| Crystal | Symmetry | Case | Theory | Theoretical band gap [eV] |
|---|---|---|---|---|
| (010)-oriented Pt$_3$S$_4$Te$_2$ surface | C2/m | film thickness 11.3 Å | DFT-r2SCAN | 0.00 |